DFT results

InGaZnO4 (amorphous), Zn atom (bonded to 3 O; to 4 O without the defect; 1.70 Å from the defect) at an O vacancy holding one H (charge -1; as H on metal; the missing O was bonded to 3 In and 1 Zn; nearest metals Zn at 1.5 Å, Zn at 1.7 Å, Zn at 1.8 Å, Zn at 2.4 Å and Zn at 3.2 Å) | LAK on r2SCAN geometries (remark: such values missed their lab check; a learned potential made the glass; metals trap two of the electrons, and in HSE06 such forms are almost never as stable as charge +1; includes a lasting rearrangement of the glass) | quadrupole coupling C_Q of ⁶⁷Zn: 16.6 MHz